The (-221) surface plane of Ca7O10Sc2 (P-1, No. 2) was studied in r2SCAN, where its specific surface energy equals 0.84 J/m^2.